Computed values

4H-SiC, Sc on the C site, 4H polytype, hexagonal C site, charge state +1, Sc relaxed off-center, resembling a vacancy-interstitial pair / PBEsol (remark: from a small supercell, whose images affect the defect strongly) / d(Sc–C) for the 3rd–4th closest C atoms among the neighbours of Sc and of its original site: 2.43 Å / Sc–C bond-stretching force constant (3rd to 4th closest C atoms among the neighbours of Sc and of its original site): 2.4 eV/Å² / Sc–Si distance (4th to 5th nearest Si among the neighbors of Sc and of its initial site): 2.44 Å / longitudinal spring constant between scandium and its 4th through 5th nearest silicon atoms among the neighbors of its relaxed and initial positions: 8.5 eV/Å² / Sc–Si distance (6th nearest Si among the neighbors of Sc and of its original site): 3.06 Å / longitudinal spring constant between scandium and its 6th nearest silicon atom among the neighbors of its relaxed and initial positions: 0.0 eV/Å²